ScGaAl2N4 (Pmm2)
functional: hybrid DFT (HSE06)
computed band gap: 3.80 eV

MgRh2Ga (Fm-3m)
functional: hybrid DFT (HSE06)
computed band gap: 0.00 eV

In₃GaSe₃S (R3m, no. 160)
functional: HSE06+D3(BJ)
computed band gap: 1.25 eV

RbKZnSn (P2₁/m, no. 11)
functional: DFT-LDA
remark: doubtful: the k-points may have missed a band edge, or a crossing of bands
computed band gap: 0.31 eV

SrCa₂Sb₂ (P-3m1, no. 164)
functional: N12-SX
computed band gap: 1.68 eV

NaIrS₂ (R3m, no. 160)
functional: DFT-LDA
computed band gap: 0.76 eV

ScCuSn (P63mc)
functional: hybrid DFT (HSE06)
computed band gap: 0.00 eV

Ga₅P₄Sb (R3m, no. 160)
functional: vdW-DF-cx
computed band gap: 0.00 eV